Computed values

[r2SCAN] C [No. 227], pulled along [100] under a steady isostatic pressure of 8 GPa, otherwise free to deform, stress and strain zeroed after pressurization: distance between the C-C neighbours that the load stretches most (at 12.5% tensile strain) = 1.593 Å, distance between the C-C neighbours that the load stretches most (at 15% tensile strain) = 1.607 Å, distance between the C-C neighbours that the load stretches most (at 17.5% tensile strain) = 1.622 Å, distance between the C-C neighbours that the load stretches most (at 20% tensile strain) = 1.639 Å, distance between the C-C neighbours that the load stretches most (at 22.5% tensile strain) = 1.655 Å, distance between the C-C neighbours that the load stretches most (at 25% tensile strain) = 1.672 Å